Simulation summary

Hf2TaSn2Se10 [C2/m] was studied in rVV10, where its E_f equals -0.76 eV per atom. Within rVV10, a sheet of WMo4Se10 [Cm] (2L) (remark: doubtful) is found to have an electron effective mass of 0.91 m_e. Within HSE06 hybrid DFT, Ba2Sr3Ca4 [C2/m] is found to have a DOS within ~0.2 eV of E_F of 1.071 states/eV per atom. The (100) surface plane of MgAg2Cu [I4/mmm] (film 8.0 angstroms in thickness) was studied in r2SCAN meta-GGA, where its work function equals 4.04 eV. Within r2SCAN meta-GGA, HfTa2TiSi2 [Pmc21] is found to have a bulk modulus K of 185 GPa. A neutral Ba vacancy defect in barium tin oxide [R-3] (40-atom host supercell) was studied in r2SCAN meta-GGA, where its average outward displacement of the defect's nearest neighbors equals -0.010 Å and its max. displacement of host atoms equals 0.529 Å. The (101) surface of Zr5Ti4Ir4 [I4/m] (11.9 Å film) was studied in HSE06 hybrid DFT (remark: doubtful: it includes the strain energy of another functional's geometry), where its surface formation energy equals 2.10 J/m². Sc2Si3 [Fdd2] was studied in SevenNet-0 (machine-learned potential), where its volume equals 16.8 Å³/atom. Within r2SCAN meta-GGA, the (11-20) surface plane of Al2B3P4As [R3m] (film 6.9 angstroms in thickness) is found to have an average nearest-neighbor distance ⟨d_NN⟩ of 2.058 Å, an extent of the slab's atomic coordinates along the surface normal of 6.440 Å and a smallest interatomic separation of 1.899 Å. A neutral Pb vacancy in Sr2CaPbTe4 [P2/m] (32-atom cell, from the pure elements) was studied in HSE06 hybrid DFT (remark: doubtful: it includes the strain energy of another functional's geometry), where its E_form equals 3.68 eV. Sc3AlSe4Te2 [C2] was studied in GGA-PBEsol, where its mean interatomic distance between scandium and its 6 nearest neighbouring atoms equals 2.739 Å and its mean interatomic distance between aluminum and its 6 nearest neighbouring atoms equals 2.644 Å. Within r2SCAN meta-GGA, substitutional Sc on the Zr site in ZrNi2Si2 [I4/mmm] (site fraction 1/5) is found to have a DOS within ~0.4 eV of E_F of 0.585 states/eV per atom. Within r2SCAN meta-GGA, a neutral native Mn interstitial in SrMnTeO6 [P312] (27-atom cell, μ_i = μ_i(pure element)) is found to have an E_form of 0.02 eV. Within HSEsol, BaMgO2 [P3121] is found to have a bulk modulus K of 92 GPa. The (100) surface plane of CoCuAl [P21/m] (film 7.7 angstroms in thickness) was studied in HSE03, where its work function equals 4.49 eV. PbSnSSe [Pm] was studied in GAM (remark: doubtful: it includes the strain energy of another functional's geometry), where its E_f equals -0.33 eV per atom.